First-principles data

Calculations on BaCaZnS3 [#63] with r2SCAN meta-GGA yield an electronic permittivity of 4.81, an ionic permittivity of 7.21, a refractive index of 2.19, a birefringence of 0.072, a reflectance below the gap of 0.140 and an electronic polarisability of 19.7 Å³ per formula unit.